Simulation summary

Calculations on the recoil ejection of H from the surface of fluorinated monoclinic HfO2(001), with 7.6 bridging F per nm², then modified (added HF: 0.9 per nm²) (kick along the outward normal to the H atom, which has 1 H-O bond to the surface and lies 0.04 Å below the highest atom, 1.06 nm² cell at 0 K, one trajectory after a recoil of 5.681 eV) with r²SCAN molecular dynamics yield a force on H at 1.79 fs (positive back toward the surface) of 5.67 eV/Å, a force on H at 4.52 fs (positive back toward the surface) of 2.46 eV/Å, a force on H at 9.25 fs (positive back toward the surface) of 0.57 eV/Å and a force on H at 16.17 fs (positive back toward the surface) of 0.09 eV/Å.